DFT results

r²SCAN+rVV10 with HSE06 band edges predicts that C_O in o'-phosphorus(V) oxide (Wyckoff 8d, x = 0.13, y = 0.0, z = 0.29) has a (-1/-2) thermodynamic transition level above the valence band edge of 5.04 eV and a (-1/-2) thermodynamic transition level below the conduction band edge of 2.40 eV.
hybrid DFT (HSE06) gives F_Se in HgCu2GeSe2S2 [C2, no. 5] a (+1/0) thermodynamic transition level above the valence band edge of 0.76 eV and a (+1/0) thermodynamic transition level below the conduction band edge of 0.00 eV.
r²SCAN with HSE06 band edges gives V_F in trigonal potassium fluorogermanate a (+1/0) thermodynamic transition level above the valence band edge of 5.66 eV, a (+1/0) thermodynamic transition level below the conduction band edge of 3.08 eV, a (0/-1) thermodynamic transition level above the valence band edge of 6.21 eV and a (0/-1) thermodynamic transition level below the conduction band edge of 2.53 eV.
DFT (r2SCAN) predicts that the H_i–S_N complex in wurtzite gallium(III) nitride [P6_3mc, no. 186] has a (+2/0) thermodynamic transition level above the valence band edge of 1.59 eV.
hybrid DFT (HSE06) gives Rb on Tb's site in Rb2TbYO4 [P-3m1] (remark: further charges may be stable; 4f levels left out) a (-1/-2) thermodynamic transition level above the valence band edge of 1.50 eV and a (-1/-2) thermodynamic transition level below the conduction band edge of 3.81 eV.
hybrid DFT (HSE06) gives V_N in h-boron nitride a (+1/0) thermodynamic transition level above the valence band edge of 3.31 eV, a (+1/0) thermodynamic transition level below the conduction band edge of 2.21 eV, a (0/-1) thermodynamic transition level above the valence band edge of 4.30 eV and a (0/-1) thermodynamic transition level below the conduction band edge of 1.22 eV.
r²SCAN with HSE06 band edges predicts that O vacancy in Na3Cd2AsO6 [C2/m] (site 4i at 0.29 0 0.7) (remark: further charges may be stable) has a (+2/+1) thermodynamic transition level above the valence band edge of 1.86 eV, a (+2/+1) thermodynamic transition level below the conduction band edge of 1.11 eV, a (+1/0) thermodynamic transition level above the valence band edge of 1.94 eV and a (+1/0) thermodynamic transition level below the conduction band edge of 1.03 eV.
DD-RSH-CAM gives H_i in Zn4P6ON12 [I-43m, no. 217] a (+1/-1) thermodynamic transition level above the valence band edge of 3.92 eV and a (+1/-1) thermodynamic transition level below the conduction band edge of 1.77 eV.
r²SCAN with HSE06 band edges gives V_N in cubic trihafnium tetranitride (remark: further charges may be stable) a (+3/+2) thermodynamic transition level above the valence band edge of 0.56 eV, a (+3/+2) thermodynamic transition level below the conduction band edge of 1.39 eV, a (+2/+1) thermodynamic transition level above the valence band edge of 0.89 eV, a (+2/+1) thermodynamic transition level below the conduction band edge of 1.06 eV, a (+1/0) thermodynamic transition level above the valence band edge of 1.94 eV and a (+1/0) thermodynamic transition level below the conduction band edge of 0.00 eV.
hybrid DFT (HSE06) gives the H_i–Ta_Hf complex in monoclinic hafnium dioxide a (+2/0) thermodynamic transition level above the valence band edge of 3.65 eV, a (+2/0) thermodynamic transition level below the conduction band edge of 2.03 eV, a (0/-1) thermodynamic transition level above the valence band edge of 4.98 eV, a (0/-1) thermodynamic transition level below the conduction band edge of 0.71 eV, a (-1/-2) thermodynamic transition level above the valence band edge of 5.50 eV and a (-1/-2) thermodynamic transition level below the conduction band edge of 0.18 eV.
hybrid DFT (HSE06) predicts that V_Ag in C6H4Ag2N8 [Pna2_1, no. 33] (4a (0.15, 0.79, 0.39)) (remark: further charges may be stable) has a (0/-1) thermodynamic transition level above the valence band edge of 0.78 eV and a (0/-1) thermodynamic transition level below the conduction band edge of 2.07 eV.
hybrid DFT (HSE06) gives V_B in RbZn4B3O9 [P2/c, no. 13] (crystallographic site 2f, (x, y, z) = (0.5, 0.65, 0.25)) (remark: further charges may be stable) a (+2/+1) thermodynamic transition level above the valence band edge of 0.54 eV, a (+2/+1) thermodynamic transition level below the conduction band edge of 4.23 eV, a (+1/-1) thermodynamic transition level above the valence band edge of 1.97 eV, a (+1/-1) thermodynamic transition level below the conduction band edge of 2.79 eV, a (-1/-3) thermodynamic transition level above the valence band edge of 3.04 eV and a (-1/-3) thermodynamic transition level below the conduction band edge of 1.72 eV.
r²SCAN with HSE06 band edges predicts that B_Si in sinoite (disilicon dinitride oxide) (remark: further charges may be stable) has a (0/-1) thermodynamic transition level above the valence band edge of 1.69 eV and a (0/-1) thermodynamic transition level below the conduction band edge of 4.92 eV.
hybrid DFT (HSE06) predicts that the V_P–N_P complex in zinc-blende gallium(III) phosphide [F-43m, no. 216] (remark: N_P–v_P can rearrange into a lower defect) has a (+3/+1) thermodynamic transition level above the valence band edge of 0.20 eV, a (+3/+1) thermodynamic transition level below the conduction band edge of 2.04 eV, a (+1/-1) thermodynamic transition level above the valence band edge of 1.11 eV and a (+1/-1) thermodynamic transition level below the conduction band edge of 1.13 eV.
DD-RSH-CAM predicts that V_O in bismuth tantalum oxide Bi7Ta3O18 [P1, no. 1] (1a (0.32, 0.47, 0.93)) (remark: further charges may be stable) has a (+2/0) thermodynamic transition level above the valence band edge of 2.95 eV and a (+2/0) thermodynamic transition level below the conduction band edge of 1.25 eV.
hybrid DFT (HSE06) predicts that Mg_i in cubic dimagnesium germanide (remark: further charges may be stable) has a (+2/+1) thermodynamic transition level above the valence band edge of 0.48 eV, a (+2/+1) thermodynamic transition level below the conduction band edge of 0.04 eV, a (+1/0) thermodynamic transition level above the valence band edge of 0.51 eV and a (+1/0) thermodynamic transition level below the conduction band edge of 0.00 eV.